DFT results

At the r2SCAN+rVV10 level, NaAu2P (space group I41/amd) shows an E_form of -0.33 eV atom⁻¹. At the DFT-r2SCAN level, KWSbO6 (space group Cmc21) shows a total magnetic moment per atom of 0.00 μB per atom.